| crystal | symmetry | case | method | remark | isotropic ¹⁴N hyperfine coupling a [MHz] | axial ¹⁴N hyperfine coupling b (A∥ = a + 2b) [MHz] | quadrupole coupling eQVzz/h of ¹⁴N [MHz] | field-gradient asymmetry η | net spin on the atom (in its Voronoi cell) [electrons] | net s spin on the atom (in its PAW sphere) [electrons] |
|---|---|---|---|---|---|---|---|---|---|---|
| wurtzite AlN | P63mc | Ge on Al's site next to Hf on Al's site, charge +1, spin 1/2, about C1 symmetry, nucleus: N with 3 Al at 1.89 to 1.92 Å and 1 Ge at 1.91 Å, 1.91 Å from the atom with the most spin | HSE | this charge is never the stable one | 45.7 | 4.59 | 1.78 | 0.18 | 0.102 | 0.015 |